{"formula": "tin monoxide", "sg": "Cmce, No. 64", "case": "Cmc2₁ starting structure", "xc": "vdW-DF", "energy per atom referenced to the Cmce structure [meV atom⁻¹]": 0.000}
{"formula": "zirconium ditelluride", "sg": "Cmc21, No. 36", "xc": "PET-MAD-S 1.6 (machine-learned potential)", "remark": "doubtful: it includes the strain energy of another functional's geometry", "energy per atom referenced to the Cmce structure [meV atom⁻¹]": -4.97}
{"formula": "gallium", "sg": "Fm-3m, No. 225", "xc": "PBE", "remark": "doubtful", "energy per atom referenced to the Cmce structure [meV atom⁻¹]": 4.44}
{"formula": "α-lead(II) oxide", "xc": "MS2", "remark": "doubtful: it includes the strain energy of another functional's geometry", "energy per atom referenced to the Cmce structure [meV atom⁻¹]": -41.06}